a-SiO2 surface, OH coverage 4.1 nm⁻², etch step (*O)3Si(OH) + FNO(g) → (*O)3SiF + OH(NO)(g) (FNO replacing OH), initial d(Si–O) = 1.59, 1.61, 1.64, 1.65 Å at one Si site, 1.45 nm² supercell by r2SCAN+rVV10 (remark: this method missed its lab check on barriers; a lower path may exist; one patch of a glass that a learned potential made; one site of one small amorphous model; the saddle may be that of another motion; the surface is metastable, as it has a lower form) → E(TS) − E(adsorbed state) 0.66 eV, saddle-point energy relative to the separated reactants 0.09 eV, reverse activation energy from the adsorbed products 0.79 eV, overall energy barrier, desorption included (largest energy rise from any state to any later state) 0.66 eV
otherwise passivated Si(110):H surface, reaction Si2Cl6(g) → Si2Cl5* + Cl* (dissociative adsorption) at two bonded surface atoms (bare Si and bare Si), cell area 1.25 nm² by rev-vdW-DF2//r2SCAN+rVV10 (remark: r2SCAN+rVV10 missed its lab check on barriers) → E_act (adsorbed reactants → TS) 0.25 eV, saddle-point energy relative to the reactant asymptote -0.21 eV, ΔE‡_rev 1.95 eV, overall Ea (max. rise from any state to a later state) 0.25 eV